Simulation summary

## amorphous In-Zn-O with In:Zn = 2:1, O atom (bonded to 1 In and 2 Zn; to 2 In and 2 Zn without the defect; 3.45 Å from the defect) at an O vacancy with one H 3.7 Å away (charge -1; as H on metal; the missing O was bonded to 1 In and 2 Zn; the metals nearest to the vacant site are Zn at 1.7 Å, In at 1.8 Å, Zn at 1.8 Å, Zn at 3.0 Å and In at 3.4 Å)
DFT (r2SCAN) results
remark: such values missed their lab check; a learned potential made the glass; it may ionize in a larger cell; metals trap two of the electrons, and in HSE06 such forms are almost never as stable as charge +1
quadrupole coupling C_Q of ¹⁷O: 5.37 MHz
field-gradient asymmetry η: 0.85

## amorphous In-Ga-Zn oxide (In:Ga:Zn = 1:1:4), O atom (bonded to 2 In and 1 Ga; 3.39 Å from the defect) at interstitial H (charge +1; as a hydroxyl; nearest metals Zn at 2.3 Å, Ga at 2.6 Å, Ga at 2.7 Å, In at 2.9 Å and Zn at 2.9 Å)
LAK on r2SCAN geometries results
remark: such values missed their lab check; a learned potential made the glass
quadrupole coupling C_Q of ¹⁷O: 3.99 MHz

## a-InGaZnO (In:Ga:Zn = 3:2:1), O atom (bonded to 2 In and 1 Ga; 2.06 Å from the defect) at an O vacancy with one H 2.0 Å away (charge -1; as H on metal; the missing O was bonded to 3 In and 1 Ga; the metals nearest to the vacant site are Ga at 1.8 Å, In at 1.8 Å, In at 2.2 Å, In at 2.4 Å and Ga at 3.8 Å)
DFT (r2SCAN) results
remark: such values missed their lab check; a learned potential made the glass; it may ionize in a larger cell; metals trap two of the electrons, and in HSE06 such forms are almost never as stable as charge +1
quadrupole coupling C_Q of ¹⁷O: 6.36 MHz
field-gradient asymmetry η: 0.29

## amorphous In-Ga-Zn oxide (In:Ga:Zn = 2:3:1), O atom (bonded to 3 In and 1 Ga at 1.92 to 2.63 Å), defect-free, quenched sample 4
HSE06 on r2SCAN geometries results
remark: such values missed their lab check; a learned potential made the glass
quadrupole coupling C_Q of ¹⁷O: 2.59 MHz

## amorphous Ga-Zn-O with Ga:Zn = 2:1, O atom (bonded to 1 Ga and 2 Zn; 2.99 Å from the defect) at an O vacancy holding one H (charge -1; as H on metal; the missing O was bonded to 2 Ga and 1 Zn; nearest metals Ga at 1.6 Å, Zn at 1.8 Å, Ga at 3.1 Å, Zn at 3.4 Å and Ga at 3.5 Å)
LAK on r2SCAN geometries results
remark: such values missed their lab check; a learned potential made the glass; metals trap two of the electrons
quadrupole coupling C_Q of ¹⁷O: 4.65 MHz

## amorphous Ga2O3 (a-Ga2O3), O atom (bonded to 3 Ga at 1.91 to 1.98 Å), undefected host, quenched structure no. 6
DFT (r2SCAN) results
remark: such values missed their lab check; a learned potential made the glass
quadrupole coupling C_Q of ¹⁷O: 3.88 MHz
field-gradient asymmetry η: 0.50

## amorphous In-Ga-O with In:Ga = 2:1, O atom (bonded to 3 In and 1 Ga; 3.17 Å from the defect) at an O vacancy (charge 0; the missing O was bonded to 2 In and 1 Ga; nearest metals In at 1.6 Å, Ga at 1.7 Å, In at 2.6 Å, In at 3.3 Å and In at 3.6 Å)
LAK on r2SCAN geometries results
remark: such values missed their lab check; a learned potential made the glass
quadrupole coupling C_Q of ¹⁷O: 1.01 MHz

## amorphous In-Ga oxide (In:Ga = 1:2), O atom (bonded to 2 Ga; to 1 In and 2 Ga without the defect; 3.71 Å from the defect) at an O vacancy holding two H (charge 0; as two H on metals; the missing O was bonded to 2 In and 1 Ga; nearest metals Ga at 1.9 Å, Ga at 2.7 Å, In at 2.9 Å, Ga at 3.2 Å and In at 3.3 Å)
HSE06 on r2SCAN geometries results
remark: such values missed their lab check; a learned potential made the glass
quadrupole coupling C_Q of ¹⁷O: 4.09 MHz